First-principles data

Compound  System  Theory  Remark  Result
trigonal yttrium oxide fluoride  P(F), with the pure elements as reservoirs  HSE06  not checked against measurements  formation energy (charge -2, Fermi level at VBM) 18.07 eV
CsCl-type RuAl(110) with a flat, clean surface  101 Å² surface cell  r2SCAN  not checked against measurements  fraction of reflected electrons with conserved in-plane wavevector 1; interband reflection probability of electrons 0.28